Computed values

| crystal | symmetry | system | theory | remark | result |
|---|---|---|---|---|---|
| In5Al2Sb7 | Imm2 | neutral Sb vacancy (site 1 of 4), 28-atom cell, from the pure elements | r2SCAN+SOC | doubtful: it includes the strain energy of another functional's geometry | formation energy 2.87 eV |
| intermetallic Co₂Pt₂Cu₃ | No. 12 | - | HSE06 | - | theoretical band gap 0.00 eV |
| Nb2TaMo6 | C2/m | - | r2SCAN+D3(BJ) | doubtful: it includes the strain energy of another functional's geometry | formation energy -0.10 eV/atom |
| CaIrNiP₂ (calcium iridium nickel phosphide) | No. 119 | (100) face, 9.9 Å thick layer | r2SCAN+rVV10 | - | density of states within about 0.2 eV of the Fermi level 0.474 states/eV per atom |
| ZrPt₂S₃Se₃ | No. 156 | Te on the Se site (site 2 of 3), substituted fraction x = 1/12 | PET-OMat-S+D3(BJ) (machine-learned potential) | - | substitution energy 0.28 eV |
| SrPd4Si | Pmma | neutral Pd vacancy (site 1 of 3), 24-atom cell, from the pure elements | AM05 | doubtful: it includes the strain energy of another functional's geometry | formation energy 1.77 eV |
| intermetallic Y₅Sc₄In₄ | No. 87 | - | MACE-MPA-0 (machine-learned potential) | - | volume 27.2 Å³/atom |
| Sr₂Si (distrontium silicide) | No. 62 | (110) face, 4.3 Å thick layer | HSE06 | doubtful | theoretical band gap 0.28 eV |
| Ta₂NbP₃ (tantalum niobium phosphide) | - | (10-10)-oriented film, ~10 Å slab cut parallel to the {11-20} planes of the hexagonal parent structure | HISS+SOC | - | work function 4.08 eV |
| Ti₂Ta₂AlC₃ (titanium tantalum aluminum carbide) | No. 156 | - | r2SCAN-L | - | density of states within about 0.4 eV of the Fermi level 0.289 states/eV per atom |
| intermetallic ScAuGa | No. 189 | Zn on the Ga site, 16.7% Zn doping | vdW-DF-C09 | doubtful | density of states within about 0.4 eV of the Fermi level 0.383 states/eV per atom |
| BeHg₂Te₃ (beryllium mercury telluride) | No. 156 | Ag on the Hg site (site 2 of 4), 6.25% Ag doping | HSE06 | doubtful | net spin moment of the cell 0.000 μB; largest spin moment on one atom 0.000 μB |
| In₂Al₃N₅ (indium aluminum nitride) | No. 160 | neutral vacancy on the Al sublattice (site 2 of 3), 40 atoms per supercell | HSE06 | - | theoretical widest gap near the Fermi level 1.383 eV; theoretical gap between filled and empty levels 0.000 eV; net spin moment of the cell 3 μB; largest spin moment on one atom 0.567 μB |
| Y2SiSe | R-3m | (11-20) surface, 6.1 Å film | r²SCAN | - | surface energy 1.43 J/m2 |
| intermetallic Hf₅Co₂Au | No. 140 | Ga on the Au site, substituted fraction x = 1/4 | MACE-MPA-0 (machine-learned potential) | - | substitution energy 0.05 eV |
| intermetallic HfNi₂Cu | No. 139 | (100) face, 5.6 Å thick layer | r²SCAN | - | surface energy 2.32 J/m2 |